crystal	symmetry	case	theory	remark	result
V$_3$Ir$_2$	P4/mmm, No. 123	-	LAK	-	DOS within ~0.2 eV of E$_F$ 0.943 states/eV per atom
NiHf	P31m, No. 157	-	r2SCAN+rVV10	-	DOS within ~0.4 eV of E$_F$ 0.818 states/eV per atom
Ca$_2$GaSe$_4$	P2$_1$/c, No. 14	on the lattice of Ba2GaSe4	HSE06	-	calculated bandgap 2.41 eV
Sr2LaSnO	P4/mmm	-	r²SCAN	-	lowest q = 0 optical phonon frequency ν$_{opt}$ (minus sign if imaginary) 87.10 cm^-1
SiGe	Pmma	-	r2SCAN0	doubtful: it includes the strain energy of another functional's geometry	relative energy vs. P4322 ordering -0.034 meV atom⁻¹
NdNiAl$_2$	Cmcm, No. 63	-	PBEsol	doubtful: the run may have ended in a false, metastable or unconverged electronic or spin state	magnetization M 0.91 μ_B/atom
C12H8AgN5O3	C2	-	HISS	-	calculated smallest direct gap 3.824 eV; harmonic mean of the directional hole effective masses 4.566 m_e
Rh$_7$Ag	Fm$\bar{3}$m, No. 225	+1.2% biaxial strain in the (001) plane	PET-MAD-S 1.6 (machine-learned potential)	-	V/N 14.2 Å3/atom